Computed values

PBEsol on HSE06 geometries run on monoclinic HfO2 (space group P21/c), S–Sc defect pair (S_O–Sc_Hf), charge 0, spin 1/2, on the O site with 3 Hf at a mean 2.08 Å, about C1 symmetry, nucleus: S with 2 O at 2.35 to 2.62 Å, 1 Sc at 2.41 Å and 3 Hf at 2.44 to 2.85 Å, part of the defect and with the most spin (remark: this charge is never the stable one) finished: quadrupole coupling eQVzz/h of ³³S = -29.8 MHz, net spin on the atom (in its Voronoi cell) = 0.488 electrons
HSE run on w-AlN, S–Zr defect pair (S_N–Zr_Al), charge 0, spin 1, about C3v symmetry, nucleus: S with 3 Al at 2.19 Å and 1 Zr at 2.43 Å, part of the defect, 2.43 Å from the atom with the most spin finished: quadrupole coupling eQVzz/h of ³³S = 3.65 MHz, field-gradient asymmetry η = 0.00, net spin on the atom (in its Voronoi cell) = 0.140 electrons, net s spin on the atom (in its PAW sphere) = -0.005 electrons, net p spin on the atom (in its PAW sphere) = -0.017 electrons, net d spin on the atom (in its PAW sphere) = 0.041 electrons
PBEsol on HSE06 geometries run on diamond cubic Si (space group Fd-3m), S on Si's site next to Zn on Si's site, charge +1, spin 1/2, about Cs symmetry, nucleus: S with 3 Si at 2.34 to 2.35 Å and 1 Zn at 2.59 Å, part of the defect, 4.03 Å from the atom with the most spin (remark: probably depends on the cell's size) finished: quadrupole coupling eQVzz/h of ³³S = 16.1 MHz, net spin on the atom (in its Voronoi cell) = 0.006 electrons
HSE run on diamond-cubic Ge (space group Fd-3m), Al on Ge's site next to S on Ge's site, at the measured lattice, charge 0, spin 1/2, about C3v symmetry, nucleus: S with 1 Al at 2.41 Å and 3 Ge at 2.51 to 2.52 Å, part of the defect, 2.51 Å from the atom with the most spin (remark: the cell is far too small for this state; sensitive to the k-mesh) finished: quadrupole coupling eQVzz/h of ³³S = 9.30 MHz, field-gradient asymmetry η = 0.00, net spin on the atom (in its Voronoi cell) = 0.057 electrons, net s spin on the atom (in its PAW sphere) = 0.049 electrons, net p spin on the atom (in its PAW sphere) = -0.009 electrons, net d spin on the atom (in its PAW sphere) = 0.003 electrons
DD-PBE0 on HSE06 geometries run on low quartz (SiO2), S–Sn defect pair (S_O–Sn_Si), charge +1, spin 1/2, about C1 symmetry, nucleus: S with 1 Si at 2.17 Å and 1 Sn at 2.45 Å, part of the defect and with the most spin finished: quadrupole coupling eQVzz/h of ³³S = -34.3 MHz, net spin on the atom (in its Voronoi cell) = 0.884 electrons